Al1 Fr1 Po2 (space group C2/c, no. 15), (100) facet, 11.2 Å thin film | DFT (r2SCAN) | electron affinity 2.64 eV
Ni (space group R-3m, no. 166), (10-11) facet, 10.5 Å thin film | DFT (r2SCAN) | density of states within about 0.2 eV of the Fermi level 1.068 states/eV per atom | spin polarisation near the Fermi level -73.16 % | largest spin moment on one atom 0.915 μB
Au1 Mg2 Rh1 (space group Fm-3m, no. 225), copper replacing rhodium, 1 of 8 replaced | DFT (PBEsol) | substitution energy 0.69 eV
P1 S1 U1 (space group P4/nmm, no. 129), (100) facet, 5.6 Å thin film | PBEsol+SOC | work function 3.65 eV
Br2 Fr5 I3 (space group C2/m, no. 12), (110) facet, 20.3 Å thin film | DFT (r2SCAN) | surface energy 0.19 J/m2
SnSi3 (space group P3m1), neutral Si vacancy (site 5 of 9), 48-atom cell | DFT (r2SCAN) | mean outward shift of the defect site's first shell of neighbours -0.585 Å | largest shift of a host atom 2.165 Å
Fe2 O9 Sr3 Ti1 (space group P-3m1, no. 164), neutral oxygen vacancy (next to 1 Fe and 1 Ti), supercell size: 45 atoms | optB88-vdW | density of states within about 0.4 eV of the Fermi level 0.241 states/eV per atom | spin polarisation near the Fermi level -39.11 % | net spin moment of the cell 21.39 μB | largest spin moment on one atom 3.124 μB
Al1 Ni1 O4 Sc1 (space group Imma, no. 74), neutral oxygen vacancy (2-fold site), supercell size: 28 atoms | DFT (r2SCAN) (remark: not the ground state) | theoretical widest gap near the Fermi level 0.385 eV | theoretical gap between filled and empty levels 0.385 eV